According to r2SCAN, a Mg-on-Ga substitution next to a Se-on-As substitution (Mg_Ga–Se_As) in ZB GaAs (q = 0) has a mean Bader charge per atom for 3 Ga atoms lying 3.1 Å from the defect center of 0.72 e, a mean Bader charge per atom for 3 As atoms lying 3.2 Å from the defect center of -0.94 e, a mean Bader charge per atom for 5 As atoms lying 4.2 Å from the defect center of -0.67 e, a mean Bader charge per atom for 3 As atoms lying 5.0 Å from the defect center of -0.66 e and a mean Bader charge per atom for 2 Ga atoms lying 5.1 Å from the defect center of 0.67 e.